First-principles data

Cu occupying Ru sites at a symmetric tilt boundary in CsCl-type RuAl (Σ = 5, boundary plane (210), tilt axis [001]), 0.84 solutes per nm² of boundary / DFT (r2SCAN) (remark: the solute's site lies off the boundary plane) / shortest Cu-Al distance: 2.34 Å / shortest Cu-Ru distance: 2.55 Å / expansion normal to the boundary, relative to the clean one: -0.03 Å